First-principles data

Calculations on an isolated pair of neutral Zr and Bi atoms (lowest electronic state found, head-on collision, by centre-of-mass energy) with scalar-relativistic ωB97M-V (remark: not checked against measurements) yield a classical turning point at 300 eV of 1.000 Å, a classical turning point at 1000 eV of 0.745 Å and a classical turning point at 3000 eV of 0.541 Å. Calculations on nitrogen incorporated in place of oxygen in an amorphous In-Zn-O network (In-to-Zn ratio of 1 to 3) (O site whose first shell was Zn (1.95, 2.00, 2.03 Å) and In (2.05 Å), electron chemical potential at the CBM, atomic chemical potentials set by ½N2 and ½O2) with HSE06 (remark: a learned potential made the glass; not checked against measurements, and a related check on crystals missed; a single hole may be bound too weakly; one site in one model) yield an E^f (q = 0) of 4.86 eV. With r²SCAN+rVV10, we obtain for a coherent epitaxial Rh layer on the clean θ-TaN(0001) surface with Ta as the outermost substrate layer an ε = (a_∥ − a_0)/a_0, with a_0 from the film's own fcc (111) of 9.4 %. With HISS, we obtain for a-Al2O3/a-InGaZn4O7 interface with a nearby oxygen vacancy (site in the amorphous InGaZn4O7 film, 1.4 Å off interface 2, bonds to 2 indium and 2 zinc) (remark: one site in one model; a metastable level in HSE06; the glass itself may hold the carrier; not converged with the cell's size; a lower structure may be missing; the same calculation in HSE06 missed its lab check) a trap energy E_T − E_V for the +2/+1 transition, with respect to the a-InGaZn4O7 valence band of 3.34 eV. Calculations on gas-phase negative ion formation via e⁻ + Si(SiCl3)Cl2 → Si(SiCl3)Cl + Cl⁻ with PBE0-D3(BJ)//ωB97X-D3(BJ) (remark: not checked against measurements) yield a reaction threshold energy from thermochemistry at 0 K of 0.09 eV. With r²SCAN+rVV10, we obtain for the reaction Mo(NtBu)2(NMe2)2 → Mo(NtBu)2(NMe2)* + NMe2* (Mo(NtBu)2(NMe2)2 = bis(tert-butylimido)bis(dimethylamido)molybdenum) on bare Cu(111) (1.48 nm² cell) a d_TS(Mo–N) of the bond cleaved in the reaction of 3.27 Å, a lower limit of the transition-state imaginary frequency of 82 1/cm and a ZPE contribution to the energy of the transition state measured from the separated reactants of -0.03 eV. Calculations on C in place of one Ti atom 4.5 Å below the Si-terminated C49-TiSi2(021) surface (axes a < c < b, C relaxes off the site) with BEEF-vdW on rescaled rev-vdW-DF2 geometries (remark: the same calculation in rev-vdW-DF2 missed its lab check on pure metals; the real surface would probably be partly covered by its own adatoms) yield a substitution energy E_subst with CH4 gas minus 2 H2 as the C source and solid Ti as the Ti sink of 5.69 eV. Calculations on a surface Mg atom (bonded to 5 O, and to O of the adsorbate; 0.1 Å above the adsorbate-free surface's top heavy atom; one of 2 alike) beside reacted acetylacetone (enol) (split into C5H7O2 (on Mg) and H (on O)) on clean MgO(100) (adsorbate coverage of 0.71 per nm²) with r²SCAN+rVV10 (remark: other products may be lower) yield a minimum Mg–O bond length of 2.03 Å, a longest Mg-O bond distance of 2.29 Å and a surface–adsorbate Mg–O bond length of 2.03 Å. With r²SCAN, we obtain for the point defect Re_{Zr} in polar orthorhombic ZrO2 a r_min(Re–O), charge state q = -1 of 2.03 Å, a Re off-site displacement, q = -1 of 0.45 Å, a r_min(Re–O), charge state q = -2 of 2.06 Å, a Re off-site displacement, q = -2 of 0.59 Å, a r_min(Re–O), charge state q = -3 of 2.07 Å and a Re off-site displacement, q = -3 of 0.70 Å. With r²SCAN + Landauer transport, we obtain for Cl at the Σ5 (210)[001] symmetric tilt grain boundary in bcc Mo (substituting for Mo, 1.13 solute atoms per nm²) (remark: this method missed its lab check on pure metals' clean boundaries; may not be converged) a RA_doped − RA_clean of -0.045 fΩ m², a resistance–area product (RA) of 0.901 fΩ m², a mean probability of electron backscattering at the interface of 52.2 % and an areal Landauer conductance of 0.5795 ×10¹⁵ S/m². With ωB97M(2)//PBE0-D3(BJ), we obtain for the gas-phase reaction Zr(nBu)(NMe2)3 → ZrH(NMe2)3 + C4H8 (C4H8: 1-butene) (remark: not checked against measurements) a ΔH(298 K) of reaction of 109.5 kJ mol⁻¹. With r²SCAN, we obtain for the point defect Pt_{Hf} in monoclinic ZrHfO4 (Pc) (polar orthorhombic, layer-by-layer Hf/Zr ordering on (001), defect charge 0) (remark: such values missed their lab check) an O 1s E_B(defective) − E_B(pristine) in the initial-state picture for an atom 3.3 Å from the defect centre of 0.03 eV and an O 1s E_B(defective) − E_B(pristine) in the initial-state picture for an atom 3.7 Å from the defect centre of 0.05 eV. With r²SCAN, we obtain for the nitrogen dangling bond with two Si back-bond neighbors near the interface between nitrided SiO2 and Si(001) (1.9 Å into the amorphous SiO2 from interface 2, total charge 0, reaction: N-H → bare N + H on a nearby anion) (remark: one path at one site in one model; only H's modes are counted; not checked against measurements) a ZPE correction to E_a,fwd with ordinary hydrogen (protium) of -0.131 eV, a zero-point energy correction to the forward activation energy, with deuterium of -0.092 eV, a zero-point contribution to the barrier of the back reaction with hydrogen of -0.135 eV, a zero-point shift of the backward barrier, ²H of -0.095 eV, a ΔE_ZPE (reaction, H) of 0.004 eV and a ΔZPE of reaction for D of 0.003 eV. With TASK on r²SCAN geometries, we obtain for SiGe:Sb (F-43m, N_Sb = 7.3×10²⁰ cm⁻³, 3.12% of Si sites) (atomically ordered alloy, neutral dopants on a regular lattice, r2SCAN cell of the dopant-free crystal, SOC off) (remark: the same calculation in HSE06 missed its lab check) a m*_opt (undoped host, rigid bands, same electron concentration) of 0.353 m_e and a ħω_p (unscreened, undoped host in the RBA, equal electron density) of 1.69 eV. Calculations on polar Pca2₁ HfO2 containing In on 12.5% of cation sites together with compensating O-site vacancies on 3.12% of O sites (unstressed, one Hf28In4O62 special quasi-random structure, single-domain, long axis labelled 1, positive 3 along the polarization relative to the fluorite parent phase) with r²SCAN (remark: not checked against measurements) yield a C44 of 82 GPa, a C55 of 71 GPa and a C66 of 108 GPa. Calculations on the reaction NbI5* + H* → NbI4* + HI* on Si-terminated NbSi2(10-12) with harmonic transition-state theory on optB88-vdW//rev-vdW-DF2 (remark: the same calculation in rev-vdW-DF2 missed its lab check on barriers; the surface itself rearranges; further bonds break past the saddle) yield a log10(k_rev/s⁻¹) at 300 °C, per site at unit coverages of 3.9.